| Compound | Space group | Case | Method | Result |
|---|---|---|---|---|
| Sc2O2Se | P-3m1 | - | DFT-HSE06 | lowest optical phonon at the zone centre (negative if imaginary) 148.7 cm⁻¹ |
| Mo3WO12 | Cm | +1.2% biaxial strain in the (001) plane | DFT-r2SCAN | lowest optical phonon at the zone centre (negative if imaginary) -31.05 cm⁻¹; mean electronic relative permittivity 5.038; long-wavelength refractive index (mean over directions) 2.245 |
| cubic MgCd₃S₄ | P4̄3m | -0.8% biaxial strain in the (001) plane | DFT-HSE06 | lowest optical phonon at the zone centre (negative if imaginary) 57.77 cm⁻¹ |
| trigonal PdAuNiSn₂ | P3m1 | +1% biaxial strain in the (10-10) plane | DFT-HSE06 | lowest optical phonon at the zone centre (negative if imaginary) 57.67 cm⁻¹ |
| tetragonal CaSnS₂ | P4/mmm | - | DFT-PBEsol | lowest optical phonon at the zone centre (negative if imaginary) 52.96 cm⁻¹ |
| monoclinic In₂BNP₂ | Cm | -1.5% uniaxial strain along [001] | DFT-HSE06 | lowest optical phonon at the zone centre (negative if imaginary) 83.08 cm⁻¹ |
| monoclinic NbAs₂ (niobium diarsenide) | C2/m | - | N12 | lowest optical phonon at the zone centre (negative if imaginary) 136.7 cm⁻¹ |
| orthorhombic FePSe | Pmn2₁ | - | DFT-PBEsol | lowest optical phonon at the zone centre (negative if imaginary) 159.8 cm⁻¹ |
| Cs3Au2I | Immm | on the lattice of Cs3Au2Br | DFT-PBEsol | lowest optical phonon at the zone centre (negative if imaginary) 22.37 cm⁻¹ |
| SrMg2H6 | P-31m | -0.75% biaxial strain in the (11-20) plane | HISS | lowest optical phonon at the zone centre (negative if imaginary) 116.1 cm⁻¹ |
| tetragonal KCdP | P4/nmm | - | DFT-PBEsol | lowest optical phonon at the zone centre (negative if imaginary) 90.51 cm⁻¹ |
| Mg2Pd | I4/mcm | - | SevenNet-l3i5 (machine-learned potential) | lowest optical phonon at the zone centre (negative if imaginary) 76.11 cm⁻¹ |
| orthorhombic Na₂H₂I₃Br | Fmm2 | - | PET-OMat-S (machine-learned potential) | lowest optical phonon at the zone centre (negative if imaginary) -28.56 cm⁻¹ |
| Zn7Se2Te5 | R3m | - | PET-MAD-S 1.6 (machine-learned potential) | lowest optical phonon at the zone centre (negative if imaginary) 25.32 cm⁻¹ |
| monoclinic GaGeTe (gallium germanium telluride) | C2/m | +1.5% uniaxial strain along [100] | r²SCAN+rVV10 | lowest optical phonon at the zone centre (negative if imaginary) 41.15 cm⁻¹ |
| A15 Mo₃Sn | - | -3% biaxial strain in the (001) plane, other dimensions held | DFT-HSE06 | lowest optical phonon at the zone centre (negative if imaginary) 116.1 cm⁻¹ |